{"compound": "the reaction MoOI2* → MoOI* + I* on Si-terminated Mo5Si3(110)", "method": "rev-vdW-DF2", "remark": "the barrier may be too low, as DFT didn't follow the whole path", "Mo-I distance in the transition state (breaking bond) [Å]": 4.23, "magnitude of the transition state's imaginary frequency (rigid slab) [cm-1]": 19, "net Bader charge on the adsorbate in the transition state [e]": -0.32, "zero-point correction to the forward barrier [eV]": -0.02}
{"compound": "cleavage of the Ge-H bond in Ge(GeH3)3-H (Ge cluster model) by aqueous NH2O⁻", "system": "3 further explicit waters, etchant at 1 mol/L, direct path with no adduct", "method": "LC-ωPBE-D3(BJ)/SMD//B3LYP-D4", "remark": "this method missed its lab check", "Gibbs energy of the reactant complex relative to the separated reactants (25 °C) [kJ/mol]": 24.2, "Gibbs energy of the transition state relative to the separated reactants (Ge-O forms, Ge-H breaks and H transfer, 25 °C) [kJ/mol]": 126.4, "Gibbs energy of the product complex relative to the separated reactants (25 °C) [kJ/mol]": 46.0}
{"compound": "Ge dangling bond (backed by two Si and one Ge) with added OH near the interface of SiO2 on relaxed Si0.5Ge0.5(001)", "system": "1.4 Å into the Si0.5Ge0.5 from interface 1", "method": "r²SCAN", "remark": "one site in one model; the site was built around H, so may be tight; a lower structure may be missing; its depth differs with its charge; not checked against measurements", "passivation reaction energy (negative if exothermic) exchanging atoms with O2 molecules and H2 molecules (Fermi level at mid-gap of Si0.5Ge0.5) [eV]": -3.09, "passivation reaction energy (negative if exothermic) from H2O, releasing 1/2 H2 (Fermi level at mid-gap of Si0.5Ge0.5) [eV]": -0.61}
{"compound": "rutile SnO2", "space_group": "P42/mnm", "system": "Co on Sn's site, charge 0, spin 1/2, about D2h symmetry, nucleus: Co with 6 O at 1.91 to 1.93 Å, part of the defect and with the most spin", "method": "HSE06", "remark": "transition-metal guests' couplings missed their lab check; the orbital term is left out, and may be large", "isotropic ⁵⁹Co hyperfine coupling a [MHz]": -115, "axial ⁵⁹Co hyperfine coupling b (A∥ = a + 2b) [MHz]": -136}
{"compound": "iPrOH adsorbed on GaN(0001), with NH2 on three in four of the top Ga atoms and NH3 on the rest", "system": "coverage 0.95 per nm², intact", "method": "r²SCAN+rVV10", "remark": "the slab has an unscreened polarization field", "net Bader charge on the adsorbate [e]": -0.05, "vacuum level shift on adsorption [eV]": 0.06}
{"compound": "(010) YF3", "system": "reaction Y* + 3 F* + HBr(g) → Y vacancy + YF2Br(g) + HF(g) at a top Y atom (originally bonded to 8 F), 1.66 nm² cell", "method": "RPBE//r²SCAN+rVV10", "remark": "r2SCAN+rVV10 missed its lab check on which materials etch", "overall reaction energy per atom removed [eV]": 3.51}
{"compound": "an intermediate of the gas-phase ligand exchange IrCl(CO)3 + SiH(CH3)3 → IrH(CO)3 + SiCl(CH3)3", "system": "singlet, whose only reacting bonds are the old Ir-Cl and the new Ir-H", "method": "PW6B95-D3(BJ)//ωB97X-D3(BJ)", "remark": "not checked against measurements", "enthalpy at 298 K relative to the separated reactants [kJ/mol]": -47.7}
{"compound": "cubic Sc2O3", "space_group": "Ia-3", "system": "Pb on Sc's site, on the 8a site with 6 O neighbours at a mean 2.12 Å", "method": "r²SCAN with HSE06 band edges", "remark": "this method missed its lab check", "highest stable charge [e]": 1, "lowest stable charge [e]": -1}
{"compound": "rearranged form of bare C54-TiSi2(001), after adsorbing 5.1 S per nm²", "system": "removal of one surface atom as SiS(g), 1.57 nm² cell", "method": "rev-vdW-DF2//r²SCAN+rVV10", "remark": "not checked against measurements; a rebuilt layer, which a real surface needn't reach; an upper bound", "removal energy (at the easiest site found, with any ligands taken from the surface) [eV]": 4.37}
{"compound": "amorphous gallium-zinc oxide (5:1 Ga:Zn)", "system": "Ga atom (bonded to 4 O; 3.31 Å from the defect) at interstitial H (charge -1; as H on metal; nearest metals Ga at 1.7 Å, Zn at 1.7 Å, Ga at 3.0 Å, Ga at 3.1 Å and Ga at 3.2 Å)", "method": "HSE06 on r²SCAN geometries", "remark": "such values missed their lab check; a learned potential made the glass; usually not the lowest form at this charge; includes a lasting rearrangement of the glass", "quadrupole coupling C_Q of ⁷¹Ga [MHz]": -19.0}
{"compound": "amorphous Ga-Zn oxide (Ga:Zn = 1:1)", "system": "Ga atom (bonded to 4 O at 1.81 to 1.92 Å) (the highest in coupling of 6 such), defect-free, quenched sample 3", "method": "r²SCAN", "remark": "such values missed their lab check; a learned potential made the glass", "quadrupole coupling C_Q of ⁷¹Ga [MHz]": 22.0, "field-gradient asymmetry η": 0.50}
{"compound": "cubic ruthenium monoaluminide", "space_group": "Pm-3m, #221", "system": "vacancy-assisted scandium migration, on Al's site, paired with a vacancy of Al", "method": "PBEsol on r²SCAN geometries", "remark": "the same calculation in r2SCAN missed its lab check; a structure wasn't relaxed in its final electronic state; an upper bound; the vacancy wasn't relaxed in its final electronic state", "activation energy of diffusion at a fixed vacancy concentration [eV]": 3.20}
{"compound": "zinc-blende gallium monophosphide", "system": "Co_{Ga}, net spin 2 μB at charge 0 and 3 μB at charge -1", "method": "HSE06", "remark": "depends on the cell's size; such energies were too low in their lab check", "vertical emission energy if radiative (electron capture at charge 0) [eV]": 2.04, "vertical photoionization energy (electron release from charge -1) [eV]": 2.15, "vertical emission energy if radiative (hole capture at charge -1) [eV]": 0.11, "vertical photoionization energy (hole release from charge 0) [eV]": 0.22}
{"compound": "ScF3(100) at its sixfold site", "system": "reaction Sc(NH3)2* + 3 F* → Sc vacancy + ScF3(NH3)2(g) at a top Sc atom (originally bonded to 6 F), 1.62 nm² cell", "method": "r²SCAN+rVV10", "remark": "not checked against measurements; a state may be metastable; includes a rearrangement of the surface; the vacancy's form may be peculiar to r2SCAN+rVV10", "desorption energy of the etch product [eV]": 3.98}
{"compound": "zinc-blende GaAs", "space_group": "F-43m", "system": "As on Ga's site next to a vacancy of Ga, net spin 2 μB at charge +1 and 1 μB at charge 0", "method": "DD-r²SCAN", "remark": "the same atoms are lower as another defect; the spin is unsure; such values missed their lab check", "effective phonon energy (charge +1, along the +1/0 configuration coordinate) [meV]": 10, "relaxation energy (charge 0, from the geometry of charge +1) [eV]": 0.15, "Huang Rhys factor (charge 0, from the geometry of charge +1)": 11, "effective phonon energy (charge 0, along the +1/0 configuration coordinate) [meV]": 12}
{"compound": "wurtzite GaN with Ca on 8.33% of the cation sites and Nb on 4.17% of the cation sites", "system": "stress-free, one quasi-random Ga42Ca4Nb2N48 cell, single domain", "method": "r²SCAN+rVV10", "clamped-ion piezoelectric constant e33 [C/m²]": -0.87, "internal-strain part of the piezoelectric constant e33 [C/m²]": 1.88, "clamped-ion elastic constant C33 [GPa]": 412}